DFT results

Ca2CrPt4Ge3 in P-4m2 | r2SCAN meta-GGA | 4p-projected electron count per Ge site in the occupied bands: 3.1 | occupied Ge 4p band center relative to the Fermi level: -3.93 eV
CaLaIn4 in F-43m | r2SCAN meta-GGA | 5d-projected electron count per La site in the occupied bands: 2.3 | occupied La 5d band center relative to the Fermi level: -1.78 eV | 4f-projected electron count per La site in the occupied bands: 0.1 | occupied La 4f band center relative to the Fermi level: -1.17 eV | 5s-projected electron count per In site in the occupied bands: 1.1 | occupied In 5s band center relative to the Fermi level: -5.54 eV
MgMnCu4Ga2 in P4/mmm | r2SCAN meta-GGA | 4p-projected electron count per Ga site in the occupied bands: 3.2 | occupied Ga 4p band center relative to the Fermi level: -3.61 eV
ZrNb3Ir6 in P2_1/m | r2SCAN meta-GGA | 4d-projected electron count per Zr site in the occupied bands: 3.0 | occupied Zr 4d band center relative to the Fermi level: -3.21 eV | 4d-projected electron count per Nb site in the occupied bands: 4.1 | occupied Nb 4d band center relative to the Fermi level: -2.95 eV | 5d-projected electron count per Ir site in the occupied bands: 7.9 | occupied Ir 5d band center relative to the Fermi level: -3.29 eV
Y2PdGe3 in Fmmm | r2SCAN meta-GGA | 4d-projected electron count per Y site in the occupied bands: 2.0 | occupied Y 4d band center relative to the Fermi level: -2.61 eV | 4d-projected electron count per Pd site in the occupied bands: 9.3 | occupied Pd 4d band center relative to the Fermi level: -3.87 eV | 4s-projected electron count per Ge site in the occupied bands: 1.3 | occupied Ge 4s band center relative to the Fermi level: -9.49 eV
Rh6GeB3 in P2_1/m | r2SCAN meta-GGA | 4d-projected electron count per Rh site in the occupied bands: 8.2 | occupied Rh 4d band center relative to the Fermi level: -2.94 eV | 4s-projected electron count per Ge site in the occupied bands: 1.4 | occupied Ge 4s band center relative to the Fermi level: -9.60 eV | 4p-projected electron count per Ge site in the occupied bands: 2.6 | occupied Ge 4p band center relative to the Fermi level: -4.24 eV
Ba2Au6ZnSn in C2/m | r2SCAN meta-GGA | 5p-projected electron count per Ba site in the occupied bands: 6.0 | occupied Ba 5p band center relative to the Fermi level: -14.13 eV | 5d-projected electron count per Au site in the occupied bands: 9.8 | occupied Au 5d band center relative to the Fermi level: -4.54 eV | 3d-projected electron count per Zn site in the occupied bands: 10 | occupied Zn 3d band center relative to the Fermi level: -7.56 eV
Cs3ThPu2Se6 in C2/m | r²SCAN+rVV10 | 5p-projected electron count per Cs site in the occupied bands: 6.0 | occupied Cs 5p band center relative to the Fermi level: -10.35 eV | 6d-projected electron count per Th site in the occupied bands: 2.3 | 5f-projected electron count per Th site in the occupied bands: 0.6 | occupied Th 5f band center relative to the Fermi level: -3.06 eV | 6d-projected electron count per Pu site in the occupied bands: 1.8